- trigonal ZrTaNb (space group #156): RPA@r2SCAN (remark: doubtful: it includes the strain energy of another functional's geometry) ΔEf 0.1 eV atom⁻¹